compound	case	theory	remark	result
aqueous-phase reaction B(C4H4O6)(OH) + H2O → B(C4H4O6)(OH)2⁻ + H⁺	ligand, in any protonation state: L-tartrate	ωB97M-V/SMD//B3LYP-D4 with no outer waters and a literature proton hydration energy	this method missed its lab check; the method's mean absolute error on like measurements is 4.1 log units	pKa (25 °C) -1.0; standard Gibbs energy of reaction (Δ_rG°) at 25 °C -5.7 kJ/mol
protolytic equilibrium [Ca(SO4)(H2O)7] ⇌ H⁺ + [Ca(SO4)(OH)(H2O)5]⁻ + H2O in aqueous medium	ligand, in any protonation state: sulfate	ωB97M-V/SMD//B3LYP-D4 with no outer waters and a literature proton hydration energy	this method missed its lab check; the method's mean absolute error on like measurements is 4.1 log units	pKa (25 °C) 14.6; standard Gibbs energy of reaction (Δ_rG°) at 25 °C 83.2 kJ/mol
acid dissociation [La(C2H3O2)(H2O)8]²⁺ ⇌ [La(C2H3O2)(OH)(H2O)7]⁺ + H⁺ in water	ligand, in any protonation state: acetate	r2SCAN-D4/SMD//B3LYP-D4 with 12 explicit outer waters	the same calculation in ωB97M-V/SMD missed its lab check; the method's mean absolute error on like measurements is 2.6 log units	pKa (25 °C) 6.7
solution-phase equilibrium [Pb(C3H3O4)(H2O)3]⁺ ⇄ [Pb(C3H2O4)(H2O)3] + H⁺ (solvent: water)	ligand, in any protonation state: malonate	LC-ωPBE-D3(BJ)/SMD//B3LYP-D4 with no outer waters and a literature proton hydration energy	the same calculation in ωB97M-V/SMD missed its lab check; the method's mean absolute error on like measurements is 4.1 log units	pKa (25 °C) 5.4
dissociation of [Pb(HSO4)(H2O)6]⁺ into [Pb(SO4)(H2O)3], 3 H2O and H⁺ in aqueous solution	ligand, in any protonation state: sulfate	ωB97M-V/SMD//B3LYP-D4 with 12 explicit outer waters	this method missed its lab check; the method's mean absolute error on like measurements is 1.6 log units	pKa (25 °C) 0.9; standard Gibbs energy of reaction (Δ_rG°) at 25 °C 5.0 kJ/mol
deprotonation of [Au(C2H3O2)(H2O)] to [Au(C2H3O2)(OH)]⁻ and H⁺ in aqueous solution	ligand, in any protonation state: acetate	r2SCAN-D4/SMD//B3LYP-D4 with 12 explicit outer waters	the same calculation in ωB97M-V/SMD missed its lab check; the method's mean absolute error on like measurements is 2.6 log units	pKa (25 °C) 5.5
protolytic equilibrium [Ti(C2O4)2(H2O)3] ⇌ H⁺ + [Ti(C2O4)2(OH)(H2O)]⁻ + H2O in aqueous medium	ligand, in any protonation state: oxalate	DLPNO-CCSD(T)/CBS//B3LYP-D4 plus ωB97M-V/SMD solvation with no outer waters and a literature proton hydration energy	the same calculation in ωB97M-V/SMD missed its lab check; the method's mean absolute error on like measurements is 4.4 log units	pKa (25 °C) -8.2
ionization of the monoanion [Ta(HPO4)(OH)4(H2O)]⁻ to the dianion [TaO(HPO4)(OH)3(H2O)]²⁻ and H⁺ in aqueous media	ligand, in any protonation state: phosphate	ωB97M-V/SMD//B3LYP-D4 with 12 explicit outer waters plus a DLPNO-CCSD(T) correction found without them	the same calculation in ωB97M-V/SMD missed its lab check; the method's mean absolute error on like measurements is 1.9 log units	pKa (25 °C) -0.1
the aqueous equilibrium [GaF3(H2O)3] ⇌ [GaF3(OH)(H2O)]⁻ + H2O + H⁺	-	PBE0-D3(BJ)/SMD//B3LYP-D4 with no outer waters and a literature proton hydration energy	the same calculation in ωB97M-V/SMD missed its lab check; the method's mean absolute error on like measurements is 4.1 log units	pKa (25 °C) 3.7
solution-phase equilibrium [Cr(SO4)(H2O)5]⁺ ⇄ [Cr(SO4)(OH)(H2O)4] + H⁺ (solvent: water)	ligand, in any protonation state: sulfate	ωB97M-V/SMD//B3LYP-D4 with no outer waters and a literature proton hydration energy	this method missed its lab check; the method's mean absolute error on like measurements is 4.1 log units	pKa (25 °C) -1.4; standard Gibbs energy of reaction (Δ_rG°) at 25 °C -7.9 kJ/mol
formation of neutral [CeF3(OH)(H2O)3] plus H2O and H⁺ from the [CeF3(H2O)5]⁺ cation in water	-	r2SCAN-D4/SMD//B3LYP-D4 with no outer waters and a literature proton hydration energy	the same calculation in ωB97M-V/SMD missed its lab check; the method's mean absolute error on like measurements is 4.0 log units	pKa (25 °C) 3.3
aqueous dissociation ([CeCl2(H2O)6]^2+ = [CeCl2(OH)(H2O)4]^+ + H2O + H^+)	-	ωB97M-V/C-PCM//B3LYP-D4 with no outer waters and a literature proton hydration energy	the same calculation in ωB97M-V/SMD missed its lab check	pKa (25 °C) -12.9